* monoclinic Ta₃TiC₃Si [No. 8], neutral C vacancy defect (next to 3 Ta and 2 Ti), 24 atoms/cell: DFT-PBEsol mean outward displacement of first-shell atoms from the defect site 0.024 Å, largest host-atom relaxation distance 0.121 Å
* orthorhombic Hf₃Pd₄Si₄ [No. 71]: rSCAN (remark: doubtful: it includes the strain energy of another functional's geometry) ΔHf -0.86 eV atom⁻¹
* triclinic Ba₈ZnGa₂ [No. 2]: DFT-HSE06 electronic density of states near the Fermi level (within about 0.4 eV) 0.825 states/eV per atom
* rhombohedral SnZnSSe [No. 160], 2D sheet, 2-layer-thick film: rev-vdW-DF2 (remark: doubtful) electron band mass 0.48 m0
* orthorhombic SrAu₂SnSe₄(010) [No. 23], film thickness 19.7 Å: DFT-PBEsol surface energy γ 0.31 J m-2
* o-silicon diphosphide [No. 62]: DFT (LDA) electron band mass 0.33 m0
* tetragonal Cd₆NiPtAu₄ [No. 139]: PET-OMat-S (machine-learned potential) ΔHf -0.16 eV atom⁻¹
* tetragonal TaCo₂Ni(100) [No. 119], film thickness 3.6 Å: DFT-PBEsol electronic density of states near the Fermi level (within about 0.2 eV) 1.212 states/eV per atom, DOS spin polarization near EF 0.12 %, largest local spin magnetic moment μ_spin 0.785 μB